Calculated properties

At the DFT-PBEsol level, polar orthorhombic (Pca21) Hf0.5Zr0.5O2 with La on 12.5% of the cation sites and compensating vacancies on 3.12% of the O sites ((111) film at 0% biaxial strain, one quasi-random Hf14Zr14La4O62 cell, uniform polarization reversal with oxygen crossing the cation planes, through Pbcm) (remark: not checked against measurements; includes an atom's hop to another site) shows a switching barrier of 174.1 meV per formula unit, an energy of the reversed state relative to the start, with the dopants left in place of 49.3 meV per formula unit and a spontaneous polarization (half the charge switched along c) of 73.7 μC/cm².